{"formula": "BN", "sg": "F-43m", "case": "S on N's site next to interstitial H, charge 0, C3v symmetry", "xc": "r2SCAN", "bond length H-B (at the defect) [Å]": 1.139, "net spin moment [μB]": 0}